We ran r2SCAN on Fe2Pd (Fd-3m) and found that its position of the reflectivity dip is 630 nm and its minimum reflectance of the dip is 51 %.
We ran r2SCAN on Nb3S4 (P63/m) and found that its position of the reflectivity dip is 620 nm and its minimum reflectance of the dip is 39 %.
When CaY2Se3 (P-3m1) is calculated with r2SCAN, the position of the reflectivity dip is 430 nm and the minimum reflectance of the dip is 6 %.
We ran r2SCAN on Ca2Ag3Al (P63/mmc) and found that its position of the reflectivity dip is 690 nm and its minimum reflectance of the dip is 64 %.
We ran r2SCAN on HfCoRhSn (F-43m) and found that its position of the reflectivity dip is 420 nm and its minimum reflectance of the dip is 41 %.
When Ti6Sn2N (Fm-3m) is calculated with r2SCAN, the position of the reflectivity dip is 400 nm and the minimum reflectance of the dip is 38 %.
We ran r2SCAN on Sc4C2AsS (P-6m2) and found that its position of the reflectivity dip is 720 nm and its minimum reflectance of the dip is 38 %.
We ran r2SCAN on Pr3Ni4Ge4 (Immm) and found that its position of the reflectivity dip is 480 nm and its minimum reflectance of the dip is 34 %.
When Hg2GePo4 (I-4) is calculated with r2SCAN+rVV10, the position of the reflectivity dip is 420 nm and the minimum reflectance of the dip is 39 %.
We ran r2SCAN on ScNi3Ga2 (P6/mmm) and found that its position of the reflectivity dip is 460 nm and its minimum reflectance of the dip is 39 %.
When PdGa5 (P21/m) is calculated with r2SCAN, the position of the reflectivity dip is 650 nm and the minimum reflectance of the dip is 62 %.
We ran r2SCAN on Sc6Ru5In (Immm) and found that its position of the reflectivity dip is 480 nm and its minimum reflectance of the dip is 40 %.
We ran r2SCAN on full-Heusler Co2HfSi and found that its position of the reflectivity dip is 410 nm and its minimum reflectance of the dip is 44 %.
We ran r2SCAN+U on AgNi3O2F6 (P-3m1) and found that its position of the reflectivity dip is 420 nm and its minimum reflectance of the dip is 2 %.
When CaTiNbIr2 (I-4m2) is calculated with r2SCAN, the position of the reflectivity dip is 400 nm and the minimum reflectance of the dip is 37 %.
When Mg3Cu5 (P4/mmm) is calculated with r2SCAN, the position of the reflectivity dip is 540 nm and the minimum reflectance of the dip is 60 %.
We ran r2SCAN on YAg2F6 (Immm) and found that its position of the reflectivity dip is 670 nm and its minimum reflectance of the dip is 4 %.
We ran r2SCAN on Ba2BiO4 (I4/mmm) and found that its position of the reflectivity dip is 690 nm and its minimum reflectance of the dip is 6 %.
We ran r2SCAN on La2Al3 (Cmce) and found that its position of the reflectivity dip is 630 nm and its minimum reflectance of the dip is 57 %.
We ran r2SCAN+rVV10 on Y3Te2S (P-3m1) and found that its position of the reflectivity dip is 430 nm and its minimum reflectance of the dip is 17 %.
When SrCa2Pd (Pnma) is calculated with r2SCAN, the position of the reflectivity dip is 410 nm and the minimum reflectance of the dip is 34 %.
We ran r2SCAN on ZrPd2P2 (P-3m1) and found that its position of the reflectivity dip is 570 nm and its minimum reflectance of the dip is 42 %.
When Sc3Pd2Pt (P-3m1) is calculated with r2SCAN, the position of the reflectivity dip is 440 nm and the minimum reflectance of the dip is 18 %.
When CaZr3Rh4 (R-3m) is calculated with r2SCAN, the position of the reflectivity dip is 440 nm and the minimum reflectance of the dip is 38 %.